{"formula": "β-Al2TiO5", "sg": "Cmcm, #63", "xc": "r2SCAN+D3(BJ)", "static relative permittivity": 13.8}
{"formula": "tetragonal YZrP2", "sg": "P4/mmm, #123", "xc": "hybrid DFT (HSE06)", "electronic density of states near the Fermi level (within about 0.2 eV) [states/eV per atom]": 0.282, "Fermi velocity averaged over the Fermi surface [10⁵ m/s]": 8.337}